HSE06 on r2SCAN geometries run on amorphous indium gallium zinc oxide with an atomic ratio of In:Ga:Zn = 1:3:6, O atom (neighbours Zn at 1.92 Å (which has 5 O), Zn at 1.94 Å (4 O), Zn at 1.99 Å (5 O), Zn at 2.00 Å (5 O); 2.33 Å from the defect) at interstitial H (charge 0; as H on metal; nearest metals Zn at 1.8 Å, Zn at 2.4 Å, Ga at 2.7 Å, Ga at 2.8 Å and In at 3.3 Å) (remark: a learned potential made the glass; the structure isn't a minimum in HSE06; this form is never the stable one in HSE06) finished: net s spin on the atom (in its PAW sphere) = 0.008 electrons, net p spin on the atom (in its PAW sphere) = 0.121 electrons
PBEsol (partly with r2SCAN force constants) + T-matrix and Boltzmann transport run on monoclinic zirconia (space group #14), boron incorporated on the zirconium sublattice (BZr), charge state -1, off-site B (interstitial–vacancy-like), free-carrier scattering neglected, defect concentration 1×10²⁰ cm⁻³, directionally averaged (remark: the same calculation in r2SCAN missed its lab check on dopants that give free carriers; the host's anharmonic force constants fit less well than usual) finished: lattice thermal conductivity at 300 K (with only the defect's mass change) = 10.3 W/(m K)
r2SCAN+rVV10 run on CH3-functionalized a-SiO2 with 4.1 Si-CH3 sites per nm², C atom (in a molecule with no bond to the surface; bonded to 2 C and S) of intact adsorbed PhSH, coverage 0.69 × 10¹⁴ cm⁻² (remark: one small patch, and a learned potential made the glass) finished: bond length C-C = 1.40 Å, bond length C-S = 1.76 Å, height above the adsorbate-free surface's top heavy atom = -0.1 Å
harmonic transition-state theory on optB88-vdW//rev-vdW-DF2 run on splitting of SiH(CH3)3* into SiH(CH3)2* and CH3* on the (0001) face of ruthenium with preadsorbed silicon at 11.8 × 10¹⁴ cm⁻², 1.02 nm² surface supercell (remark: the same calculation in rev-vdW-DF2 missed its lab check on clean surfaces' barriers; the barrier may be too high, as the path starts above the reactants' lowest state; counts from the reactant's rearranged layer; the top may be too high, as its layer is in a higher form than the reactant's; may be too fast, as any rise to the separated fragments isn't counted) finished: log10 of the reaction probability per collision from the gas (300 °C) = -12.3
r2SCAN-D4/SMD//B3LYP-D4 run on oxidation of the Ge–Si bond in the SiGe cluster model Ge(SiH3)(OH)2-SiH3 by HO2⁻ in water, without extra explicit H₂O, c(etchant) = 1 mol/L, stepwise oxidation route (remark: this method missed its lab check; no saddle was found, so a constrained structure stands in for it; with so few waters the separated reactants lie too high, so the etchant seems too reactive) finished: Gibbs energy of the second transition state relative to the separated reactants (Ge-Si breaks, 25 °C) = -26.3 kJ/mol
ωB97X-D3(BJ) run on gaseous AlMe3(NMe3), name: trimethyl(trimethylamine)aluminium finished: Hirshfeld charge on the Al atom = 0.41 e, Hirshfeld charge on each methyl ligand = -0.25 e, Hirshfeld charge on the trimethylamine ligand = 0.34 e
harmonic transition-state theory on rev-vdW-DF2 run on decomposition of chemisorbed or physisorbed CH4 to surface-bound CH3 and H on Al/Co-terminated CoAl(110) (remark: this method missed its lab check on barriers) finished: log10 of the forward rate constant in s⁻¹ (200 °C) = 5.6, log10 of the forward rate constant in s⁻¹ (300 °C) = 6.4, log10 of the forward rate constant in s⁻¹ (400 °C) = 7.0, log10 of the backward rate constant in s⁻¹ (300 °C, per site at unit coverages) = 4.1, log10 of the reaction probability per collision from the gas (300 °C) = -5.2
LDA run on rock salt-type AlN:Mg,Ti (8.33% Mg, 8.33% Ti, relative to all cations), zero external stress, random alloy modelled by one Al40Mg4Ti4N48 SQS (remark: not checked against measurements) finished: lattice constant a = 4.050 Å